Q: What does Meep, on r²SCAN+rVV10 with the gap of HSE06 give for barium bismuth oxide (Ba<sub>2</sub>Bi<sub>2</sub>O<sub>5</sub>) (P2<sub>1</sub>/c, no. 14) (gap: HSE06, wavelength: 2000, pitch: 900, height: 1000)?
A: The efficiency of one zone of a flat lens at a wavelength of 2000 nm is 38.4 %.